Calculated properties

| compound | space group | system | functional | remark | shortest H-B distance [Å] | distance of H from the nearest ideal B site [Å] | length of H's hop [Å] |
|---|---|---|---|---|---|---|---|
| tantalum diboride | P6/mmm, No. 191 | diffusion of interstitial hydrogen, (001) in-plane diffusion, highest-lying saddle configuration, hydrogen neighboured by 2 B | r²SCAN | the real crystal is probably full of vacancies, unlike this ideal one | 1.34 | 1.23 | 1.15 |